Q: What does r2SCAN+rVV10 give for a surface O atom (bonded to Ga and In, and to O of the adsorbate; 2.3 Å below the adsorbate-free surface's top heavy atom) beside adsorbed atomic O on clean amorphous InGaZnO4 surface (at a coverage of 0.86/nm²) (remark: one small patch, and a learned potential made the glass; a bond of the surface opens)?
A: The d(O–Ga) is 1.96 Å, the d(O–In) is 2.33 Å and the length of the O–O bond to the adsorbate is 1.49 Å.